Simulation summary

| Formula | System | Method | Remark | Result |
|---|---|---|---|---|
| amorphous Si3N4 with 4.3 NH2 and 4.3 NH per nm² | reaction N-H* + Hf(NMe2)4 → N-Hf(NMe2)3* + HNMe2 (Hf(NMe2)4 = tetrakis(dimethylamido)hafnium) at a full inhibitor layer of CF3COOH (bound by CF3COOH + NH2* → C2O2F3* + NH3; 3.4 per nm²), 1.16 nm² cell | HSE06-D3(BJ)//r2SCAN+rVV10 | not checked against measurements; its edge-sharing tetrahedra may be unusually reactive; one patch of a glass that a learned potential made; the slab has a lower form | ΔETS (vs. separated reactants) 1.08 eV; energy barrier with respect to the adsorbed state 1.67 eV; shift of the transition-state energy by the inhibitor, inhibited less uninhibited surface, each at its best site 2.01 eV; adsorbed-product state energy with respect to the isolated reactants 0.97 eV; ΔE, separated reactants → separated products -0.10 eV |
| hydroxylated monoclinic ZrO2(-111), with 4.5 bridging OH per nm² | reaction Zr(NMe2)4 → Zr(NMe2)3* + NMe2* (with further changes of bonds; Zr(NMe2)4 = tetrakis(dimethylamido)zirconium), 1.33 nm² cell | optB88-vdW//r2SCAN+rVV10 | r2SCAN+rVV10 missed its lab check on barriers; a lower path may exist | ΔETS (vs. separated reactants) -1.43 eV |
| clean (0001) surface of ruthenium | reaction [CHO2]* + HfCp(NMe2)3 → NMe2* + [CHO2]Hf(C5H5)(NMe2)2* (HfCp(NMe2)3 = (cyclopentadienyl)tris(dimethylamido)hafnium) at a full inhibitor layer of HCOOH (bound by HCOOH → CHO2* + ½ H2; 7.6 per nm²), 1.57 nm² cell | optB88-vdW//r2SCAN+rVV10 | not checked against measurements; a surface atom is drawn up, over an unknown barrier; from a constrained structure, not a true saddle; its electronic state is in doubt | ΔETS (vs. separated reactants) 2.92 eV; energy barrier with respect to the adsorbed state 4.14 eV |
| amorphous WO3 with 4.1 OH per nm² (a model of tungsten's native oxide) | reaction O-[C3H9Si]* + Ru(EtCp)2 → O-Ru(EtCp)* + [C3H9Si]EtCp (Ru(EtCp)2 = bis(ethylcyclopentadienyl)ruthenium) at a full inhibitor layer of (dimethylamino)trimethylsilane (bound by SiMe3(NMe2) + H* → SiC3H9* + C2H7N; 2.7 per nm²), less one molecule per cell,, 1.46 nm² cell | optB88-vdW//r2SCAN+rVV10 | not checked against measurements; from a constrained structure, not a true saddle; one patch of a glass that a learned potential made | ΔETS (vs. separated reactants) 4.53 eV; energy barrier with respect to the adsorbed state 5.71 eV |
| a-Al2O3 with an OH site density of 7.2 sites/nm² | reaction [C2H5O]* + Hf(NMe2)4 → NMe2* + [C2H5O]Hf(NMe2)3 (Hf(NMe2)4 = tetrakis(dimethylamido)hafnium) at a full inhibitor layer of ethanol (bound by EtOH + OH* → C2H5O* + H2O; 5.4 per nm²), 1.11 nm² cell | rev-vdW-DF2//r2SCAN+rVV10 | not checked against measurements; from a constrained structure, not a true saddle; one patch of a glass that a learned potential made; the products lie above the transition state; the slab has a lower form | ΔETS (vs. separated reactants) 0.53 eV |
| a-TiO2 with an OH site density of 4.1 sites/nm² | reaction O-[C6H11]* + Hf(NMe2)4 → O-Hf(NMe2)3* + [C6H11]NMe2 (Hf(NMe2)4 = tetrakis(dimethylamido)hafnium) at a full inhibitor layer of 3-hexyne (bound by hexyne + H* → C6H11*; 2.7 per nm²), less one molecule per cell,, 1.46 nm² cell | r2SCAN+rVV10 | not checked against measurements; one patch of a glass that a learned potential made | ΔETS (vs. separated reactants) -0.41 eV; energy barrier with respect to the adsorbed state 0.48 eV; adsorbed-product state energy with respect to the isolated reactants -2.18 eV; ΔE, separated reactants → separated products -1.50 eV |
| pristine (100) surface of TiN | reaction MoCl5 → MoCl4* + Cl* at a full inhibitor layer of butyltrihydroxysilane (bound by Si(nBu)(OH)3 → SiC4H11O3* + ½ H2; 5.6 per nm²), 1.78 nm² cell | r2SCAN+rVV10 | not checked against measurements; a surface atom is drawn up, over an unknown barrier; from a constrained structure, not a true saddle | ΔETS (vs. separated reactants) 3.99 eV; shift of the transition-state energy by the inhibitor, inhibited less uninhibited surface, each at its best site 9.62 eV |
| amorphous SiO2 with 4.1 OH per nm² | reaction [C4H12NSi]* + Ru(cymene)(chd) → [C4H12NSi]Ru(cymene)* + chd (Ru(cymene)(chd) = (1,3-cyclohexadiene)(p-cymene)ruthenium) at a full inhibitor layer of bis(dimethylamino)dimethylsilane (bound by SiMe2(NMe2)2 + H* → SiC4H12N* + C2H7N; 2.1 per nm²), less one molecule per cell,, 1.45 nm² cell | rev-vdW-DF2//r2SCAN+rVV10 | not checked against measurements; from a constrained structure, not a true saddle; one patch of a glass that a learned potential made; the reference layer relaxed to a lower form; the slab has a lower form; the true top may be higher | ΔETS (vs. separated reactants) 1.77 eV; energy barrier with respect to the adsorbed state 2.63 eV |
| clean (110) surface of tungsten | reaction Hf(OiPr)4 → C12H27HfO4* + H* (by C-H scission; Hf(OiPr)4 = tetraisopropoxohafnium) at a full inhibitor layer of aniline (bound by aniline → C6H6N* + ½ H2; 2.0 per nm²), 1.48 nm² cell | optB88-vdW//r2SCAN+rVV10 | not checked against measurements | ΔETS (vs. separated reactants) -0.41 eV; energy barrier with respect to the adsorbed state 1.61 eV; shift of the transition-state energy by the inhibitor, inhibited less uninhibited surface, each at its best site 2.46 eV |
| BPSG oxide with atomic ratios B/Si = 3/14 and P/Si = 2/14 (simulation cell Si28B6P4O75) | reaction B-O + HCl → B-Cl + H-O of one molecule with one B-O bond, at one 1.38 Å bond picked as typical, with the attacked B bonded to 3 O, and the leaving O to 1 B and 1 P at an angle of 142° to the bond | r2SCAN+rVV10 | barely checked against measurements; the glass is a bond-switching model; probably about 0.2 eV too low, to judge by coupled cluster on molecules | TS energy (relative to the isolated molecule and bare glass) 1.41 eV; barrier height from the molecule's lowest-energy configuration adjacent to the bond 1.61 eV |
| amorphous SiBCN network in which 8% of the atoms are hydrogen (simulation cell Si28B24N54C8H10) | reaction B-N + HF → B-F + H-N of one molecule with one B-N bond, at one 1.44 Å bond picked for a low transition state, with the attacked B bonded to 3 N, and the leaving N to 1 H, 1 B and 1 Si at angles of 116° and 118° to the bond | rev-vdW-DF2 on r2SCAN+rVV10 geometries | barely checked against measurements; the glass is a bond-switching model; this glass's gap and easiest reactions may be those of defects; probably about 0.2 eV too low, to judge by coupled cluster on molecules; the highest of 2 saddles; the attacked bond doesn't fully break | TS energy (relative to the isolated molecule and bare glass) -0.12 eV; barrier height from the molecule's lowest-energy configuration adjacent to the bond 0.53 eV |
| a-HfO2 with an OH site density of 6.7 sites/nm² | reaction O-[C3H9Si]* + Ru(EtCp)2 → O-Ru(EtCp)* + [C3H9Si]EtCp (Ru(EtCp)2 = bis(ethylcyclopentadienyl)ruthenium) at a full inhibitor layer of (dimethylamino)trimethylsilane (bound by SiMe3(NMe2) + H* → SiC3H9* + C2H7N; 2.5 per nm²), 1.19 nm² cell | ωB97M-V//r2SCAN+rVV10 | not checked against measurements; from a constrained structure, not a true saddle; one patch of a glass that a learned potential made | ΔETS (vs. separated reactants) 4.19 eV; energy barrier with respect to the adsorbed state 5.24 eV |